Computed values

lone Ta atom adsorbed on Pt(111) with both in-plane lattice constants expanded by 3% by RPBE (remark: the same calculation in r2SCAN+rVV10 missed its lab check on metal adatoms; the program warned about an electronic state) -> adsorption energy referenced to the isolated gas-phase atom (negative if bound) -7.948 eV
corundum (aluminum(III) oxide), interstitial titanium by r²SCAN -> nearest-neighbor Ti-O distance (charge state -2) 2.12 Å
Ga₂O₃ (amorphous), Ga atom (bonded to 5 O; 3.76 Å from the defect) at interstitial H (charge -1; as H on metal; nearest metals Ga at 1.6 Å, Ga at 2.3 Å, Ga at 3.0 Å, Ga at 3.1 Å and Ga at 3.2 Å) by r²SCAN (remark: such values missed their lab check; a learned potential made the glass; usually not the lowest form at this charge) -> C_Q(⁷¹Ga) 9.1 MHz, EFG asymmetry parameter η 0.89
amorphous In-Ga-Zn-O (In:Ga:Zn = 2:1:2), In atom (with a share of the trapped electrons; neighbours O at 2.10, 2.14, 2.15 and 2.24 Å; nearest metal Zn at 2.85 Å; 4.5 Å from the defect) at interstitial H (charge -1; as a hydroxyl; nearest metals In at 2.6 Å, Zn at 2.6 Å, Zn at 2.6 Å, In at 2.7 Å and In at 2.8 Å) by LAK ΔSCF on r²SCAN geometries (remark: not checked against measurements; a learned potential made the glass; it may ionize in a larger cell; metals trap two of the electrons, and in HSE06 such forms are almost never as stable as charge +1; without the cell's charged background, about 0.2 eV higher per unit of positive charge) -> XPS chemical shift ΔE_b of the In 3d level relative to its mean in the defect-free film -1.04 eV